First-principles data

1. Zr2Zn3Al2Sn (F222): r²SCAN (remark: doubtful) energy of mixing from Zr2Zn3Al3 and Zr2Zn3Sn3 in the Pmmm structure -24.96 meV/atom